{"compound": "rock salt GaN with Zn on 12.5% of the cation sites and Si on 12.5% of the cation sites", "system": "stress-free, one quasi-random Ga36Zn6Si6N48 cell", "method": "HSE06 on r2SCAN+rVV10 geometries", "remark": "this method missed its lab check", "calculated band gap (counting any defect levels) [eV]": 1.74}
{"compound": "cobalt disilicide (CoSi2)", "system": "(113)-oriented surface, structure: fluorite (C1), reconstruction: none, vicinal to: (111), terrace termination: full Si-Co-Si layer, edge termination: lowest in PBEsol energy at mid-range μ, least coordinated atom: Si (CN 5), Si surplus over bulk and terraces: 1 per period", "method": "RPBE on rescaled PBEsol geometries", "remark": "not checked against measurements", "surface energy (chemical potentials midway between the pure elements' limits) [J/m2]": 1.75}